Computed values

BLYP predicts that C14 ScFe2 [P63/mmc] has a spin moment of Sc of 0.37 μB and a spin moment of Fe of 1.70 μB.
BEEF-vdW gives Sc2Al [No. 194] a spin moment of Sc of 0.10 μB.